| formula | space group | case | theory | result |
|---|---|---|---|---|
| ZnPt₂Ni₂Sc | Imm2 | - | DFT (r2SCAN) | volume 14.6 Å³/atom |
| In₃N₂P | R3 | Pb replacing In (Pb_In) (site 3 of 4), 1/12 substitution | TPSS | net spin moment of the cell 0.953 μB; largest spin moment on one atom 0.138 μB |